Computed values

| Compound | Symmetry | Case | Functional | Volume [Å^3/atom] |
|---|---|---|---|---|
| Au₂K₂RbCsP₂ | Pm | - | GGA-PBEsol | 30 |
| WMo2S2Se4 | Cm | - | PET-OMat-S+D3(BJ) (machine-learned potential) | 19 |
| InRh₃ | Pm-3m | - | HISS | 15 |
| GaBa | R-3m | +3% uniaxial strain along [11-20] | HSE | 41 |
| Zn₂ZrY | P4/mmm | - | PET-MAD-S 1.6 (machine-learned potential) | 20 |
| RhCaN | P4₂/mmc | - | HISS | 16 |
| Ni₂Nb₃Ta | Amm2 | -2.4% biaxial strain in the (100) plane | PET-MAD-S 1.6 (machine-learned potential) | 15 |
| VRu2Zn | P4/mmm | at 4 GPa | vdW-DF3-opt2 | 13 |
| In₃Sc₂Y | P4/mmm | - | r2SCAN+SOC | 24 |
| LuSr₂AsO₆ | Fm-3m | - | GGA-PBEsol | 13 |
| B₄N₃P | Cm | - | GFN1-xTB (tight binding) | 7 |
| Zr₂P₂TeSe | Imm2 | - | MS-B86bl | 20 |